Calculated properties

* tetragonal SrPd2As2 (I4/mmm): DFT (r2SCAN) K0 89 GPa
* monoclinic Cu3AsTe2Se2 (C2): DFT (PBEsol) K0 66 GPa
* triclinic RbCdYBr5Cl (P1): PET-MAD-S 1.6 (machine-learned potential) K0 12 GPa
* tetragonal Cs2IF (P4/mmm): DFT (PBEsol) K0 12 GPa
* trigonal Rb6OPo2 (P-3m1): DFT (PBEsol) K0 14 GPa
* orthorhombic LiZr3 (Cmcm): DFT (PBEsol) K0 69 GPa
* VNi (P4/mmm): SOGGA11 K0 169 GPa
* Zr2AuZn (Pmm2): PET-OMat-S (machine-learned potential) K0 110 GPa
* tetragonal Sr4SbPBr2 (I-4m2): optB88-vdW K0 31 GPa
* tetragonal WCo2Ni (P4/mmm): hybrid DFT (HSE06) K0 303 GPa
* rhombohedral GaB4P5 (R3m): DFT (PBEsol) K0 137 GPa
* trigonal InAl2P2Sb (P3m1): DFT (PBEsol) K0 62 GPa
* rhombohedral ordered Hg0.75Zn0.25S0.25Te0.75 (R3m): MACE-MPA-0 (machine-learned potential) K0 39 GPa
* monoclinic Sr2In2O2Te3 (C2/m): hybrid DFT (HSE06) K0 37 GPa
* tetragonal CaRuSi2 (P4/mmm): SOGGA11 K0 92 GPa
* Ga2Al4P3As3 (Pmm2): DFT (PBEsol) K0 79 GPa